Computed values

formula, system, theory, remark, result
"SiH3Cl* → SiH2Cl* + H* on CoSi2(111), Si-terminated, 1.3 iPr-amd nm⁻² precoverage", "1.49 nm² cell, iPr-amd: N,N'-diisopropylacetamidinate", RPBE//rev-vdW-DF2, not checked against measurements, reaction energy (each species adsorbed separately) -0.32 eV
"SiCl4(ads) → SiCl3(ads) + Cl(ads) on NiSi2(111) (Si termination, Si precoverage 13.0 nm⁻²)", supercell area of 1.15 nm², r²SCAN+rVV10//rev-vdW-DF2, not checked against measurements; the surface itself rearranges, reaction energy (each species adsorbed separately) -1.08 eV
elementary step SiF(CH3)2* + * → Si(CH3)2* + F* on Pt(111), -, optB88-vdW//rev-vdW-DF2, not checked against measurements, reaction energy (each species adsorbed separately) 1.55 eV
the reaction Al(C2H5)3I* → Al(C2H5)3* + I* on Al/Cu-terminated θ-CuAl2(101), -, rev-vdW-DF2, this method puts whole depositions too far uphill, reaction energy (each species adsorbed separately) -0.41 eV
reaction AlCpCl2* → AlCl2* + (Cp)* on Al/Cu-terminated η2-CuAl(001) (axes b < c < a), -, optB88-vdW//rev-vdW-DF2, this method puts whole depositions too far uphill, reaction energy (each species adsorbed separately) 0.11 eV
low-cristobalite SiO2(101) carrying 4.9 single (Q³) SiOH groups per 100 Å², "reaction O-Y(MeCp)2* + H2O → O-Y(MeCp)(OH)* + MeCpH (co-reactant's ligand exchange; following O-H* + Y(MeCp)3 → O-Y(MeCp)2* + MeCpH; the grafted Y is bonded to one O and one OH of the surface), cell area 1.63 nm²", HSE06-D3(BJ)//r²SCAN+rVV10, not checked against measurements, "reaction energy (from the separated reactants to the separated products) 0.72 eV; reaction energy (from the separated reactants to the separated products, at the best site found) -0.08 eV; reaction energy (from the separated reactants to the adsorbed products, before desorption) -0.39 eV; desorption energy of the gaseous product 1.11 eV"
N2H4* decomposition to NH2NH* + H* over Mo(110) in the presence of coadsorbed ethylcyclopentadienyl (EtCp) at 2.3 nm⁻², supercell area of 1.75 nm², r²SCAN+rVV10//rev-vdW-DF2, not checked against measurements, reaction energy (each species adsorbed separately) -1.43 eV
reaction AlCpI* → Al(Cp)* + I* on Al-terminated D023-ZrAl3(110), -, r²SCAN+rVV10//rev-vdW-DF2, this method puts whole depositions too far uphill, reaction energy (each species adsorbed separately) -0.22 eV
decomposition of SiIN(C(CH3)(NCH(CH3)2))(CH(CH3)2)* to iPr-amd* and SiI* on the Ni/Si termination of NiSi(010) (b < a < c axis convention), "iPr-amd: N,N'-diisopropylacetamidinate", r²SCAN+rVV10//rev-vdW-DF2, not checked against measurements, reaction energy (each species adsorbed separately) -0.85 eV
SiHOC(CH3)(CHC(CH3)(O))* → SiOC(CH3)(CHC(CH3)(O))* + H* on Ir(100), -, optB88-vdW//rev-vdW-DF2, not checked against measurements, reaction energy (each species adsorbed separately) -0.28 eV
amorphous-phase Ta3N5, "reaction Ta-N + HCl → Ta-Cl + H-N of one molecule with one Ta-N bond, lowest identified by screening such bonds", PBE0-D3(BJ) on r²SCAN+rVV10 geometries, the same calculation in r2SCAN+rVV10 missed its lab check on reaction energies; a learned potential made the glass; the search is unsure in glasses with a metal; the attacked bond doesn't fully break, "reaction energy (from the free gas and the empty glass, negative if favourable) -1.27 eV"
the reaction Ta(CH3)(NH3)Cl2* → Ta(CH3)(NH2)Cl2* + H* on N-terminated ε-TaN(10-11), -, RPBE//rev-vdW-DF2, this method puts whole depositions too far uphill, reaction energy (each species adsorbed separately) -1.04 eV
surface reaction SiH3I_ads → SiH3_ads + I_ads on C54-type TiSi2(131) terminated by both Si and Ti atoms (axis convention a < b < c), -, RPBE//rev-vdW-DF2, not checked against measurements, reaction energy (each species adsorbed separately) -1.17 eV
the reaction Si3H8* → SiH3SiH2* + SiH3* on Si-terminated tetragonal MoSi2(112) precovered with 6.5 Br per nm², 1.24 nm² cell, rev-vdW-DF2, "not checked against measurements; the surface itself rearranges; the layer rearranges into a higher form than its reference, and a lower one may exist; the layer has a lower arrangement that the search missed", reaction energy (each species adsorbed separately) 0.11 eV
clean Rh(111), "reaction MoCl4* → MoCl3* + Cl* (further dissociation; following MoCl5 → MoCl4* + Cl*; the grafted Mo is bonded to three Rh of the surface), 0.99 nm² supercell", RPBE//r²SCAN+rVV10, not checked against measurements; its electronic state is in doubt; r2SCAN+rVV10's magnetism here may be an artefact, "reaction energy 0.21 eV; reaction energy (to the product, at the best site found) -0.34 eV"
the reaction Hf(N(CH3)2)4(NH2)* → Hf(N(CH3)2)4(NH)* + H* on Hf/N-terminated HfN(100), -, RPBE//rev-vdW-DF2, this method puts whole depositions too far uphill, reaction energy (each species adsorbed separately) -0.71 eV
"hydroxylated hexagonal La2O3(0001), with 10.0 OH per nm²", "reaction O-H* + HfCp(NMe2)3 → O-Hf(C5H5)(NMe2)2* + HNMe2 (first ligand exchange), cell area 1.20 nm²", rev-vdW-DF2//r²SCAN+rVV10, not checked against measurements, "reaction energy (from the separated reactants to the separated products) -1.46 eV; reaction energy (from the separated reactants to the separated products, at the best site found) -1.70 eV; reaction energy (from the separated reactants to the adsorbed products, before desorption) -1.66 eV; desorption energy of the gaseous product 0.20 eV"
amorphous-phase Al2SiO5, "reaction Al-O + HBr → Al-Br + H-O of one molecule with one Al-O bond, bond selected as typical, Al–O distance 1.91 Å, first shell of 6 O for the attacked Al and 3 Al for the leaving O, Al–O–Al angles involving the bond 95°, 164°", r²SCAN+rVV10, this method missed its lab check on reaction energies; a learned potential made the glass; other bonds change too; the search is unsure in glasses with a metal; the molecule falls apart with no barrier, "reaction energy (from the free gas and the empty glass, negative if favourable) 1.62 eV"
"SiF2CH3(ads) → SiFCH3(ads) + F(ads) on clean Si-terminated ZrSi2(021), axes c < a < b", -, rev-vdW-DF2, not checked against measurements, reaction energy (each species adsorbed separately) 0.10 eV
the reaction SiH3CH3* → SiH2CH3* + H* on Si-terminated Mo5Si3(110), -, RPBE//rev-vdW-DF2, not checked against measurements, reaction energy (each species adsorbed separately) -0.69 eV
"silicon (amorphous, hydrogenated, 10 at.% H, cell formula H12Si108)", "reaction Si-Si + H2S → Si-SH + H-Si of one molecule with one Si-Si bond, Si bonded to 4 Si is attacked and Si bonded to 4 Si leaves, its back bonds at 99°, 104° and 119° to the one 2.35 Å bond chosen for a low TS", r²SCAN on r²SCAN+rVV10 geometries, the same calculation in r2SCAN+rVV10 missed its lab check on reaction energies; a learned potential made the glass; other bonds change too; some cells of the glass have a lower form, "reaction energy (from the free gas and the empty glass, negative if favourable) 0.10 eV"
"InGaZnO4 (amorphous, bare surface)", "reaction WF6 → WF5* + F* (dissociative adsorption), cell area 1.16 nm²", HSE06-D3(BJ)//r²SCAN+rVV10, not checked against measurements; one patch of a glass that a learned potential made; other bonds change too, reaction energy (from the separated reactants to the product) -2.63 eV
NH3(ads) → NH2(ads) + H(ads) on Ru(0001) at a C2H5 precoverage of 3.9 nm⁻², supercell area of 1.02 nm², r²SCAN+rVV10//rev-vdW-DF2, not checked against measurements, reaction energy (each species adsorbed separately) -0.32 eV
reaction Ru(chd)(CO)3* → Ru(chd)(CO)2* + CO* on Al/Ru-terminated RuAl(110), "chd: 1,3-cyclohexadiene", rev-vdW-DF2, this method puts whole depositions too far uphill, reaction energy (each species adsorbed separately) -0.68 eV